At the PBEsol level, Y₂SH₄ (R3̄m) shows an incompressibility of 94 GPa.
According to PBEsol, Ti4IrAu (P4/mmm) has an incompressibility of 168 GPa.